DFT results

r2SCAN predicts that a neutral Bi vacancy in Ca2BiAs (space group P4/mmm) (32-atom cell, from the pure elements) has an E_form of 1.1 eV.

PBEsol predicts that Si_As in CaMn₂As₂ (space group P-3m1, #164) (1-in-12 replacement) has an electronic DOS in a window of about ±0.4 eV centered on the Fermi energy of 0.496 states/eV per atom, a spin polarisation in the vicinity of the Fermi level of -3.23 %, a total spin magnetic moment of the cell of 0.266 μ_B and a largest atomic spin magnetic moment of 3.301 μ_B.

r2SCAN predicts that neutral Heᵢ in Mg₂TiSiN₄ (space group Pmn2₁, #31) (32-atom cell, chemical potentials of the pure elements) has an E_form of 1.4 eV.

DSH gives CaAlB3O7 (space group Cmme) a calculated largest energy gap near the Fermi level of 9.351 eV and a calculated energy gap between occupied and unoccupied states of 9.351 eV.

HSE03 predicts that a neutral Sn vacancy in Pt5Sn (space group Cmmm) (36-atom cell) has an electronic DOS in a window of about ±0.4 eV centered on the Fermi energy of 0.681 states/eV per atom.

r2SCAN gives the (100) surface of La₂Sc₂BiSb (space group I4mm, #107) (6.8 Å thin film) a γ_surf of 1.0 J m⁻².

MACE-MPA-0 (machine-learned potential) gives Ge substituting for Al in AgCuAl2S4 (space group I-42m) (1 in 8) a ΔE_sub of 2.5 eV.

HSE06 gives the (010) surface of TlTaSe₃ (space group Pnma, #62) (7.2 Å thin film) a conduction band minimum below the vacuum level of 3.7 eV.

r2SCAN predicts that GaNbO4 (space group P2/c) has an average electron effective mass of 1.08 mₑ.

mBEEF predicts that the (100) surface of CrRh8 (space group I4/mmm) (8.0 Å film) has a calculated VBM–CBM gap of 0.0 eV.

r2SCAN+SOC gives neutral Au_Ag in Au₂AgCuIn₂ (space group P-4m2, #115) (24-atom simulation cell) an electronic DOS in a window of about ±0.4 eV centered on the Fermi energy of 0.366 states/eV per atom.

r2SCAN+D4 gives a sheet of Ga2SeS (space group P2/m) (2 layers) a hole effective mass (harmonic mean over directions) of 3.922 mₑ.

r2SCAN+SOC gives the (100) surface of BaAg₄Sb₂ (space group P4₂/mnm, #136) (12.7 Å thin film) an E_vac − EF of 4.2 eV.

HSE06+D3(BJ) gives Ga_Sb in tetradymite-type Sb₂SeTe₂ (space group R-3m, #166) (1-in-14 replacement) (remark: doubtful: it includes the strain energy of another functional's geometry) a ΔE_sub of -0.2 eV.

LDA gives the (110) surface of Nb₈Rh (space group I4/mmm, #139) (6.8 Å thin film) an E_vac − EF of 4.4 eV.

HSE06 gives Si_Al (site 1 of 2) in YNi₂Al₃ (space group P6/mmm, #191) (1-in-18 replacement) (remark: doubtful: it includes the strain energy of another functional's geometry) a ΔE_sub of 0.0 eV.

rVV10 gives K₃AuSn₄ (space group Pmmn, #59) a calculated largest energy gap near the Fermi level of 0.451 eV and a calculated energy gap between occupied and unoccupied states of 0.451 eV.

LDA gives a 2D sheet of VPt₂SSe₅ (space group Cm, #8) (1L nanosheet) a largest atomic spin magnetic moment of 1.147 μ_B.

r2SCAN predicts that Hf_Ti in TiRuSi (space group Pnma, #62) (1-in-8 replacement) has a ΔE_sub of -0.2 eV.

LDA gives a neutral S vacancy (site 5 of 6) in Sn4S6SeTe (space group P3m1) (36-atom cell, from the pure elements) (remark: doubtful: it includes the strain energy of another functional's geometry) an E_form of 1.6 eV.

HSE06 predicts that neutral V_Be (12-fold site) in Be₁₂Mo (space group I4/mmm, #139) (52-atom simulation cell) has an electronic DOS in a window of about ±0.4 eV centered on the Fermi energy of 0.136 states/eV per atom.

BEEF-vdW predicts that BaMg₂P₂O₈ (space group P-3, #147) (remark: doubtful: it includes the strain energy of another functional's geometry) has an E_form of -2.8 eV/atom.

PBEsol predicts that Ca₄Ru₂CoIrSn₈ (space group Cm, #8) has a K0 of 80 GPa.

r2SCAN predicts that a neutral Tl vacancy in Tl2SeI4 (space group I4/mmm) (28-atom cell) has a mean outward relaxation of the nearest neighbours around the defect of 0.018 Å and a maximum change in position of a host atom of 0.079 Å.